{"compound": "bare monoclinic HfO2(001)", "system": "surface Hf atom (bonded to 4 O, and to Br of the adsorbate; 0.8 Å below the adsorbate-free surface's top heavy atom) beside reacted HBr (split into Br (on Hf) and H (on O)), coverage 0.95 per nm²", "method": "r2SCAN+rVV10", "remark": "the surface is metastable, as it has a lower form; other products may be lower", "shortest bond length Hf-O [Å]": 1.91, "longest bond length Hf-O [Å]": 2.16, "bond length Hf-Br (to the adsorbate) [Å]": 2.57}